We ran HSE06 ΔSCF on r²SCAN+rVV10 geometries on a Ga atom (in C2H4Ga; bonded to 2 C, and to 2 O of the surface) of the adsorbed product of the step O-GaEt2* → O-Ga(CH2CH2)* + C2H6 (earlier: GaEt3 binds at O-H and loses Et as C2H6) on α-cristobalite SiO2(101) surface with 4.9 single silanol groups per nm² (coverage 0.61 per nm²) (remark: its lab check passed, but had no case like this; its calibration, in a metal, may not carry over; the product may have lower forms) and found that its Ga 2p3/2 BE (vs. E_vac of the adsorbate-free surface, one-point calibration to experiment) is 1123.21 eV. We ran r²SCAN+rVV10 on a surface O atom (bonded to H and Hf, and to Zr of the adsorbate; accepting an H bond from O, donating an H bond to O; 0.2 Å below the adsorbate-free surface's top heavy atom) beside reacted Zr(NMe2)4 (turned into C8H26N4Zr (with H2 from the slab, on O)) on (-111) face of monoclinic-phase HfO2 hydroxylated to 2.3 terminal and 2.3 bridging OH nm⁻² with 2.3 coadsorbed H2O nm⁻² (coverage 0.76 per nm²) (remark: other products may be lower) and found that its r(O-H) is 1.04 angstrom, its r(O-Hf) is 2.34 angstrom, its length of the O-Zr bond to the adsorbed species is 2.01 angstrom, its H-to-acceptor distance in the hydrogen bond received from oxygen is 2.11 angstrom and its H···O distance as donor D in D–H···O is 1.49 angstrom.